Calculated properties

r2SCAN gives a pair made of an Al dopant on an In site and a W dopant on an In site in bixbyite diindium trioxide in #206 (charge +3, C1 symmetry, further mode above the host's phonon bands: the 3rd highest of 3, largest on an O with 1 W, 3 In and 5 O as neighbours) an ω_harm of 650 cm-1.

r2SCAN+rVV10 gives a surface Ta atom (bonded to 5 N, and to Zn and C of the adsorbate; 0.6 Å below the adsorbate-free surface's top heavy atom; one of 2 alike) beside intact adsorbed ZnEt2 on structurally distorted (100)-oriented cubic TaN with a bare surface (coverage 0.65 per nm²) (remark: the thin slab distorts; the surface is metastable, as it has a lower form) a d_min(Ta–N) of 2.19 Å, a length of the longest tantalum–nitrogen bond of 2.31 Å, a bond length between surface Ta and adsorbate Zn of 2.80 Å and a bond length between surface Ta and adsorbate C of 2.81 Å.

ωB97M-V/C-PCM//B3LYP-D4 predicts that the aqueous oxidation of the Ge-H bond of Ge(SiH₃)₃-H (a SiGe cluster model) by H₂O₂ with F⁻ (3 further explicit waters, etchant at 1 mol/L, its parts already together, one-step oxidation) (remark: this method missed its lab check; probably too high, as this functional overestimates saddles with a long O-O bond) has a Gibbs energy of the transition state relative to the separated reactants (Ge-O forms, H-O forms, Ge-H breaks, O-O breaks and H transfer, 25 °C) of 163.2 kJ mol⁻¹.

RPBE on r2SCAN geometries predicts that dissolved Ni in MoP in P-6m2 (rich limits set by the pure elements or spontaneous vacancies, ignoring other compounds) (remark: the same calculation in r2SCAN missed its lab check; this route is in doubt) has an activation energy for P-vacancy-mediated diffusion at equilibrium under Mo-rich conditions, referenced to the most stable site of 3.27 eV and an activation energy for P-vacancy-mediated diffusion at equilibrium under P-rich conditions, referenced to the most stable site of 6.65 eV.

r2SCAN gives wurtzite CdSe (P63mc) with Al on 6.25% of the Cd sites (1.1×10²¹ cm⁻³) (periodic array of neutral dopants, at the undoped r2SCAN+rVV10 lattice, no spin-orbit coupling) (remark: not checked against measurements) a doping-induced shift of the lowest sublevel of the split valence band edge of -0.540 eV, a weight of the lowest split VBM level in the spectral function of 7 %, a doping-induced shift of the second-lowest sublevel of the split valence band edge of -0.066 eV and a spectral weight of the second-lowest VBM-derived level of 83 %.

transition-state theory with Eckart tunneling on r2SCAN-D4//ωB97X-D3(BJ) predicts that the gas-phase ligand exchange SiH(N(CH3)2)3 + GeH4 → SiH2(N(CH3)2)2 + GeH3N(CH3)2 (remark: not checked against measurements) has a log10 rate constant (cm3 molecule-1 s-1, 100 °C, high-P limit) of -33.0, a log10 rate constant (cm3 molecule-1 s-1, 200 °C, high-P limit) of -29.1, a log10 rate constant (cm3 molecule-1 s-1, 300 °C, high-P limit) of -26.5 and a log10 rate constant (cm3 molecule-1 s-1, 400 °C, high-P limit) of -24.6.

TASK on r2SCAN geometries predicts that AlP (F-43m) with Ge on 3.12% of the P sites (7.6×10²⁰ cm⁻³) (periodic array of neutral dopants, at the undoped r2SCAN lattice, site symmetry -43m, no spin-orbit coupling) (remark: not checked against measurements; another form is close in energy, and other methods may prefer it; its carriers are neither clearly free nor bound) has a net magnetisation per impurity atom of 0.99 Bohr magnetons, a magnetisation projected onto the Ge atom of 0.19 Bohr magnetons and a magnetic moment on the atoms neighboring Ge of 0.08 Bohr magnetons.

DD-PBE0 on HSE06 geometries predicts that a pair made of a Mn dopant on a Ga site and a Zn dopant on a Ga site in GaN (gallium mononitride) (charge +1, spin 1, about Cs symmetry, nucleus: Ga with 4 N at 1.92 to 2.03 Å, 3.2 Å from the atom with the most spin, mean of 2 alike) has a CQ(⁶⁹Ga) of 25.7 MHz and a net spin within the atom's Voronoi cell of 0.008 electrons.